Computed values

## Hg(NH2)Cl (#51), free carriers (electrons)
r2SCAN + SOC results
absolute Seebeck coefficient S(T = 600 K) at doping level N = 1e+18 cm⁻³: -517 uV/K
absolute Seebeck coefficient S(T = 600 K) at doping level N = 1e+19 cm⁻³: -320 uV/K
absolute Seebeck coefficient S(T = 600 K) at doping level N = 1e+20 cm⁻³: -140 uV/K

## Ba2PN3 (#2), holes in the valence band
r2SCAN + SOC results
absolute Seebeck coefficient S(T = 600 K) at doping level N = 1e+18 cm⁻³: 760 uV/K
absolute Seebeck coefficient S(T = 600 K) at doping level N = 1e+19 cm⁻³: 562 uV/K
absolute Seebeck coefficient S(T = 600 K) at doping level N = 1e+20 cm⁻³: 364 uV/K
absolute Seebeck coefficient S(T = 600 K) at doping level N = 1e+21 cm⁻³: 168 uV/K

## ordered BeGe0.5Si0.5As2 (#82), holes in the valence band
HSE06 + SOC results
absolute Seebeck coefficient S(T = 600 K) at doping level N = 1e+18 cm⁻³: 550 uV/K
absolute Seebeck coefficient S(T = 600 K) at doping level N = 1e+19 cm⁻³: 355 uV/K
absolute Seebeck coefficient S(T = 600 K) at doping level N = 1e+20 cm⁻³: 180 uV/K
absolute Seebeck coefficient S(T = 600 K) at doping level N = 1e+21 cm⁻³: 68 uV/K

## La(H2PO2)3 (P-1), holes
HSE06 + SOC results
absolute Seebeck coefficient S(T = 600 K) at doping level N = 1e+18 cm⁻³: 695 uV/K
absolute Seebeck coefficient S(T = 600 K) at doping level N = 1e+19 cm⁻³: 496 uV/K
absolute Seebeck coefficient S(T = 600 K) at doping level N = 1e+20 cm⁻³: 299 uV/K
absolute Seebeck coefficient S(T = 600 K) at doping level N = 1e+21 cm⁻³: 105 uV/K